Calculated properties

O2 on unpassivated, bare Co(0001), molecular adsorption, coverage 1.19 nm⁻² by r2SCAN+rVV10 (remark: a lower site may have been missed; at best metastable, as a reacted form is lower in r2SCAN+rVV10) => Bader net charge on the adsorbed molecule or its fragments -1.07 e, ΔWF on adsorption 0.34 eV, unsigned net spin moment of the adsorbate by Hirshfeld population analysis 0.41 μB
amorphous HfO2 with 6.7 OH/nm², reaction BuPO3H2 → O2P(OH)Bu* + H* (by O-H scission; BuPO3H2 = butylphosphonic acid), 1.19 nm² of surface per supercell by r2SCAN+rVV10 (remark: one patch of a glass that a learned potential made) => Bader net atomic charge of the reacting Hf at the saddle point 2.75 e, Bader net atomic charge of the reacting H at the saddle point 0.67 e